Calculations on a Ga atom (bonded to 4 O; 3.19 Å from the defect) at interstitial H (charge +1; as a hydroxyl; nearest metals Zn at 2.3 Å, Ga at 2.4 Å, Zn at 2.8 Å, Zn at 2.9 Å and Zn at 3.1 Å) in amorphous InGaZnO4 of low density (5.53 g/cm³) with DFT-r2SCAN (remark: such values missed their lab check; a learned potential made the glass; the sign means little, as η is near 1) yield a quadrupole coupling C_Q of ⁷¹Ga of -8.7 MHz and a field-gradient asymmetry η of 1.